Within DFT (r2SCAN), the tantalum-lutetium pair (TaHf–LuHf) in baddeleyite-type HfO2 (charge 0) is found to have a Bader charge of O (one atom 3.0 Å from the defect's centre) of -1.36 e, a Bader charge of Hf (one atom 3.1 Å from the defect's centre) of 2.65 e, a Bader charge of O (one atom 3.3 Å from the defect's centre) of -1.37 e, a Bader charge of O (one atom 3.7 Å from the defect's centre) of -1.34 e, a Bader charge of O (one atom 3.8 Å from the defect's centre) of -1.36 e and a Bader charge of O (one atom 4.0 Å from the defect's centre) of -1.33 e.

Hf on Ga's site next to a vacancy of Ga in β-Ga2O3 (C2/m) (charge -1, spin 1/2, on the Ga site with 4 O at a mean 1.84 Å and the Ga site with 4 O at a mean 1.84 Å, about Cs symmetry) was studied in DD-PBE0 on HSE06 geometries (remark: this charge is never the stable one), where its net spin on all the Ga atoms equals -0.02 electrons, its net spin on all the Hf atoms equals 0.00 electrons and its net spin on all the O atoms equals 1.02 electrons.

Within DD-r2SCAN, the carbon-arsenic pair (CGe–AsGe) in Ge (net spin 0 μB at charge +1 and 1 μB at charge 0) (remark: a lower electronic state was found; the pair isn't bound at some charges; such values missed their lab check) is found to have a relaxation energy (charge +1, from the geometry of charge 0) of 0.58 eV.

Within rev-vdW-DF2, the reaction Hf(N(CH3)2)3(NH3)(Cp)* → Hf(HN(CH3)2)(N(CH3)2)2(NH2)(Cp)* on Hf/N-terminated HfN(100) (remark: this method puts whole depositions too far uphill) is found to have a reaction energy (each species adsorbed separately) of -0.80 eV.